Computed values

* BaNi4As2 (space group Cmmm): r²SCAN reflectance (450 nm) 47 %, reflectance (550 nm) 54 %, reflectance (633 nm) 55 %, reflectance (650 nm) 55 %
* YTe2 (space group C2/m): r²SCAN+rVV10 reflectance (450 nm) 37 %, reflectance (550 nm) 37 %, reflectance (633 nm) 37 %, reflectance (650 nm) 37 %
* As2 Nb3 (space group P4/m, no. 83): r²SCAN reflectance (450 nm) 47 %, reflectance (550 nm) 52 %, reflectance (633 nm) 55 %, reflectance (650 nm) 55 %
* Ti4N3 (space group R-3m): r²SCAN reflectance (450 nm) 49 %, reflectance (550 nm) 55 %, reflectance (633 nm) 61 %, reflectance (650 nm) 62 %
* Ag1 Ir1 Y2 (space group Fm-3m, no. 225): r²SCAN reflectance (450 nm) 38 %, reflectance (550 nm) 39 %, reflectance (633 nm) 44 %, reflectance (650 nm) 45 %
* Ca1 Ni5 Si2 (space group Immm, no. 71): r²SCAN reflectance (450 nm) 53 %, reflectance (550 nm) 60 %, reflectance (633 nm) 63 %, reflectance (650 nm) 63 %
* In4 Pd1 Rh1 Sr2 (space group Amm2, no. 38): r²SCAN reflectance (450 nm) 47 %, reflectance (550 nm) 47 %, reflectance (633 nm) 52 %, reflectance (650 nm) 54 %
* CsCl-type scandium antimonide: r²SCAN reflectance (450 nm) 52 %, reflectance (550 nm) 49 %, reflectance (633 nm) 47 %, reflectance (650 nm) 47 %
* Rh3 Si2 Y1 (space group Imma, no. 74): r²SCAN reflectance (450 nm) 43 %, reflectance (550 nm) 54 %, reflectance (633 nm) 53 %, reflectance (650 nm) 53 %
* RuPt2 (space group I4/mmm): r²SCAN reflectance (450 nm) 73 %, reflectance (550 nm) 74 %, reflectance (633 nm) 78 %, reflectance (650 nm) 78 %
* B3 Co1 Mo3 (space group Cmcm, no. 63): r²SCAN reflectance (450 nm) 50 %, reflectance (550 nm) 59 %, reflectance (633 nm) 62 %, reflectance (650 nm) 62 %
* P2 Ru3 Si1 Zr3 (space group P-62m, no. 189): r²SCAN reflectance (450 nm) 50 %, reflectance (550 nm) 54 %, reflectance (633 nm) 54 %, reflectance (650 nm) 53 %
* PuNi5 (space group P6/mmm): r²SCAN reflectance (450 nm) 60 %, reflectance (550 nm) 66 %, reflectance (633 nm) 63 %, reflectance (650 nm) 62 %
* Al18 Mg3 W2 (space group Fd-3m, no. 227): r²SCAN reflectance (450 nm) 67 %, reflectance (550 nm) 66 %, reflectance (633 nm) 67 %, reflectance (650 nm) 67 %
* YPd7Si2 (space group I4/mmm): r²SCAN reflectance (450 nm) 54 %, reflectance (550 nm) 54 %, reflectance (633 nm) 52 %, reflectance (650 nm) 51 %
* Cu2 Sn4 Sr3 (space group C2/m, no. 12): r²SCAN reflectance (450 nm) 41 %, reflectance (550 nm) 47 %, reflectance (633 nm) 45 %, reflectance (650 nm) 44 %